Calculated properties

[DFT (r2SCAN)] Be₄OsGe (F4̄3m, cubic), on the lattice of Be4FeGe: average distance from each atom to its closest neighbor = 2.217 Å, Os-site bond length averaged over the 16 nearest neighbours = 2.488 Å
[DFT (r2SCAN)] Sc2PAlO6 (R3), on the lattice of Sc2VAlO6: average distance from each atom to its closest neighbor = 1.753 Å, P-site bond length averaged over the 6 nearest neighbours = 2.127 Å